Calculated properties

PbNdZnTaO6 (space group F-43m, no. 216), at 15 GPa | PBE | maximum local spin moment: 2.971 μ_B
NaYBi6 (space group P4/mmm, no. 123) | PET-OMAD-S (machine-learned potential) | bulk modulus B0: 51 GPa
ordered In1.5Ga0.5S3 (space group R3, no. 146) | MACE-MPA-0 (machine-learned potential) (remark: without LO-TO splitting) | maximum zone-center phonon frequency (no LO-TO splitting): 317 cm⁻¹
ordered As2Se1.5S1.5, 2D sheet, +4% uniaxial strain along a shortest lattice vector | PBE0@PBE (remark: doubtful) | E_vac − E_CBM: 3.0 eV